DFT results

Calculations on a B-on-Hf substitution in monoclinic HfO2 [P21/c, #14] (charge 0, spin 1/2, about C1 symmetry) with DD-PBE0 on HSE06 geometries yield a summed spin population Σρ(B) of 0.00 electrons, a summed spin population Σρ(Hf) of -0.02 electrons and a summed spin population Σρ(O) of 1.02 electrons. Calculations on B on Si's site next to Ga on Si's site in diamond cubic Si [Fd-3m] (charge -1, spin 1/2, about C3v symmetry) with r2SCAN on HSE06 geometries (remark: probably depends on the cell's size) yield a summed spin population Σρ(B) of 0.19 electrons, a summed spin population Σρ(Ga) of 0.09 electrons and a summed spin population Σρ(Si) of 0.72 electrons. With HSE06 hybrid DFT, we obtain for interstitial H in hexagonal BN (at the measured lattice, charge 0, spin 1/2, about C3v symmetry) (remark: this charge is never the stable one) a summed spin population Σρ(B) of 0.08 electrons, a summed spin population Σρ(H) of 0.44 electrons and a summed spin population Σρ(N) of 0.49 electrons. With HSE06 hybrid DFT, we obtain for B on Si's site next to a vacancy of O in Si2N2O [Cmc21] (charge 0, spin 1/2, about C1 symmetry) a summed spin population Σρ(B) of 0.02 electrons, a summed spin population Σρ(N) of 0.27 electrons, a summed spin population Σρ(O) of 0.03 electrons and a summed spin population Σρ(Si) of 0.68 electrons. Calculations on B on Si's site next to N on O's site in α-quartz SiO2 [P3221] (charge 0, spin 1, about C1 symmetry) with r2SCAN on HSE06 geometries (remark: the ground state is unsure; HSE06, which gave the structure, may spread the hole too far) yield a summed spin population Σρ(B) of -0.02 electrons, a summed spin population Σρ(N) of 1.70 electrons, a summed spin population Σρ(O) of 0.31 electrons and a summed spin population Σρ(Si) of 0.01 electrons. With HSE06 hybrid DFT, we obtain for a B-on-Si substitution neighboring a N vacancy in beta-Si3N4 (charge +1, spin 1/2, on the N site with 3 Si at a mean 1.73 Å, about Cs symmetry) (remark: this charge is never the stable one) a summed spin population Σρ(B) of 0.02 electrons, a summed spin population Σρ(N) of 0.34 electrons and a summed spin population Σρ(Si) of 0.65 electrons. With PBEsol on HSE06 geometries, we obtain for a B-on-Ge substitution neighboring a Si vacancy in zinc-blende Si0.5Ge0.5 (an ordered alloy, charge -1, spin 1, about C3v symmetry) (remark: the ground state is unsure) a summed spin population Σρ(B) of 0.01 electrons, a summed spin population Σρ(Ge) of 1.22 electrons and a summed spin population Σρ(Si) of 0.77 electrons. With PBEsol on HSE06 geometries, we obtain for a B-on-C substitution neighboring a F-on-C substitution in 4H-SiC (4H polytype, charge +1, spin 1/2, on the quasi-cubic site of C and the quasi-cubic site of C, about C1 symmetry) (remark: this charge is never the stable one) a summed spin population Σρ(B) of 0.02 electrons, a summed spin population Σρ(C) of 0.23 electrons, a summed spin population Σρ(F) of 0.11 electrons and a summed spin population Σρ(Si) of 0.65 electrons.